Ca2TaHfO6 in R3
functional: r2SCAN
N(E) within ~0.2 eV of EF: 0.294 states/eV per atom